Computed values

K2Al(SO4)F3 (Pbcn) by r2SCAN meta-GGA => mean force-constant self-term for K 39 N/m, mean force-constant self-term for Al 375 N/m, mean force-constant self-term for S 1277 N/m, mean force-constant self-term for O 380 N/m, mean force-constant self-term for F 142 N/m
bismuth manganese oxide Bi<sub>3</sub>MnO<sub>7</sub> (Pm) by r2SCAN+U and HSE06 => highest LO frequency of the IR-active modes 671 cm-1
SrAu5 (P6/mmm) by r2SCAN meta-GGA => max. phonon frequency 188 cm-1, average phonon frequency ⟨ω⟩ 85 cm-1, Debye temp. (from avg. phonon frequency) 163 K, largest frequency gap in the phonon band structure 0 cm-1, vibrational energy at 0 K 15.8 meV per atom, specific heat at constant volume at 298 K 0.137 kJ/(kg K)
calcium indium oxide CaIn<sub>2</sub>O<sub>4</sub> (Cmcm), free holes by r2SCAN + SOC => Seebeck coefficient S at T = 900 K and doping concentration 1e+18 cm⁻³ 853 μV/K, Seebeck coefficient S at T = 900 K and doping concentration 1e+19 cm⁻³ 655 μV/K, Seebeck coefficient S at T = 900 K and doping concentration 1e+20 cm⁻³ 456 μV/K, Seebeck coefficient S at T = 900 K and doping concentration 1e+21 cm⁻³ 259 μV/K